First-principles data

AsSe2 [C2] by r²SCAN+rVV10 and r²SCAN (remark: signs depend on the cell's orientation) -> piezoelectric stress constant (e34) -0.07 C/m2, piezoelectric stress constant (e36) 0.04 C/m2
Lu5Y11O24 [P1] by r2SCAN meta-GGA (remark: signs depend on the cell's orientation) -> piezoelectric stress constant (e11) -0.07 C/m2, piezoelectric stress constant (e12) -0.02 C/m2, piezoelectric stress constant (e13) -0.01 C/m2, piezoelectric stress constant (e14) 0.01 C/m2, piezoelectric stress constant (e15) 0.00 C/m2, piezoelectric stress constant (e16) 0.00 C/m2
ordered CuIn0.5Al0.5Te2 [I-42m, No. 121] by r²SCAN+rVV10 and r²SCAN (remark: signs depend on the cell's orientation) -> piezoelectric stress constant (e14) -0.04 C/m2, piezoelectric stress constant (e36) 0.01 C/m2
Mn3VSe4 [P-43m] by r²SCAN+U+rVV10 and HSE06 (remark: signs depend on the cell's orientation) -> piezoelectric stress constant (e15) -0.12 C/m2, piezoelectric stress constant (e22) 0.04 C/m2, piezoelectric stress constant (e31) -0.02 C/m2, piezoelectric stress constant (e33) -0.04 C/m2
sodium metasilicate [Cmc21, No. 36] by r2SCAN meta-GGA (remark: signs depend on the cell's orientation) -> piezoelectric stress constant (e15) 0.11 C/m2, piezoelectric stress constant (e24) 0.11 C/m2, piezoelectric stress constant (e31) 0.14 C/m2, piezoelectric stress constant (e32) 0.18 C/m2, piezoelectric stress constant (e33) -0.56 C/m2
B2CsNbO6 [Pmn21, No. 31] by r2SCAN meta-GGA (remark: signs depend on the cell's orientation) -> piezoelectric stress constant (e15) 0.18 C/m2, piezoelectric stress constant (e24) -0.10 C/m2, piezoelectric stress constant (e31) 0.88 C/m2, piezoelectric stress constant (e32) 0.05 C/m2, piezoelectric stress constant (e33) 0.12 C/m2
bismuth magnesium titanate [P1, No. 1] by r2SCAN meta-GGA (remark: signs depend on the cell's orientation) -> piezoelectric stress constant (e21) 0.82 C/m2, piezoelectric stress constant (e22) -1.57 C/m2, piezoelectric stress constant (e23) -0.34 C/m2, piezoelectric stress constant (e24) 1.46 C/m2, piezoelectric stress constant (e25) -0.13 C/m2, piezoelectric stress constant (e26) -1.28 C/m2
stannite BeCu2S4Sn by r2SCAN meta-GGA (remark: signs depend on the cell's orientation) -> piezoelectric stress constant (e14) 0.14 C/m2, piezoelectric stress constant (e36) 0.03 C/m2
Na3VO4·3H2O [R3, No. 146] by r2SCAN meta-GGA (remark: signs depend on the cell's orientation) -> piezoelectric stress constant (e11) -0.14 C/m2, piezoelectric stress constant (e14) 0.03 C/m2, piezoelectric stress constant (e15) -0.30 C/m2, piezoelectric stress constant (e22) -0.27 C/m2, piezoelectric stress constant (e31) -0.36 C/m2, piezoelectric stress constant (e33) -0.44 C/m2
CH3NH3AsO2·H2O [P21] by r²SCAN+rVV10 and r²SCAN (remark: signs depend on the cell's orientation) -> piezoelectric stress constant (e14) 0.03 C/m2, piezoelectric stress constant (e16) 0.00 C/m2, piezoelectric stress constant (e21) 0.07 C/m2, piezoelectric stress constant (e22) -0.10 C/m2, piezoelectric stress constant (e23) 0.03 C/m2, piezoelectric stress constant (e25) -0.03 C/m2
indium tin vanadium fluoride (InSnVF6) [P1, No. 1] by r²SCAN+U+rVV10 and HSE06 (remark: signs depend on the cell's orientation) -> piezoelectric stress constant (e11) 0.43 C/m2, piezoelectric stress constant (e12) 0.38 C/m2, piezoelectric stress constant (e13) 0.32 C/m2, piezoelectric stress constant (e14) -0.05 C/m2, piezoelectric stress constant (e15) -0.02 C/m2, piezoelectric stress constant (e16) -0.02 C/m2
Ca2O6SbY [Pc, No. 7] by r2SCAN meta-GGA (remark: signs depend on the cell's orientation) -> piezoelectric stress constant (e31) -1.00 C/m2, piezoelectric stress constant (e32) -0.67 C/m2, piezoelectric stress constant (e33) -0.08 C/m2, piezoelectric stress constant (e35) -0.72 C/m2
SrAlSiH [P3m1] by r2SCAN meta-GGA (remark: signs depend on the cell's orientation) -> piezoelectric stress constant (e15) 0.07 C/m2, piezoelectric stress constant (e22) 0.30 C/m2, piezoelectric stress constant (e31) -0.13 C/m2, piezoelectric stress constant (e33) -0.62 C/m2
Ba5Ga4S7Te4 [Imm2, No. 44] by r²SCAN+rVV10 and r²SCAN (remark: signs depend on the cell's orientation) -> piezoelectric stress constant (e15) -0.10 C/m2, piezoelectric stress constant (e24) 0.20 C/m2, piezoelectric stress constant (e31) -0.15 C/m2, piezoelectric stress constant (e32) -0.03 C/m2, piezoelectric stress constant (e33) 0.24 C/m2
Cu2Ga2TeS3 [C2] by r2SCAN meta-GGA (remark: signs depend on the cell's orientation) -> piezoelectric stress constant (e34) -0.02 C/m2, piezoelectric stress constant (e36) 0.02 C/m2
silver bismuth indium sulfide (AgBiIn4S8) [R3m, No. 160] by r2SCAN meta-GGA (remark: signs depend on the cell's orientation) -> piezoelectric stress constant (e15) -0.11 C/m2, piezoelectric stress constant (e22) 0.11 C/m2, piezoelectric stress constant (e31) -0.08 C/m2, piezoelectric stress constant (e33) 0.03 C/m2